First-principles data

Calculations on AgVF₇ [Cmcm] with r²SCAN+U yield a formation energy of -2.20 eV per atom. Calculations on MgGa2Te4 [R-3m] with HSE06 yield a computed band gap of 0.60 eV. Calculations on Rb₂InBr₅ [Cmcm] with r²SCAN+rVV10 yield a formation energy of -1.51 eV per atom. Calculations on LaYOsIr₃ [R-3m] with r²SCAN yield a net magnetic moment of 0.04 μB per atom. With PBE, we obtain for Tl₄SiS₄ [F-43m] a net magnetic moment of 0.00 μB per atom. With r²SCAN+rVV10, we obtain for NaEuPO₄ [P3m1] a formation energy of -2.85 eV per atom. With r²SCAN+rVV10, we obtain for Rb2V2O3S2 [C2/m] (remark: the magnetic order is undecided) a largest atomic moment of 0.88 μB, a magnetisation of 0.14 T, a size of the spin polarisation at Fermi level of 100 % and a lead of parallel spins over the best other order of 2 meV per magnetic atom. Calculations on Sc₂Ir₃Si₅ [C2/c] with r²SCAN yield a density of 8.57 g/cm³, an energy above competing phases of 21 meV/atom, a cohesive energy of 6.20 eV/atom and a states at Fermi level of 0.27 per eV per atom.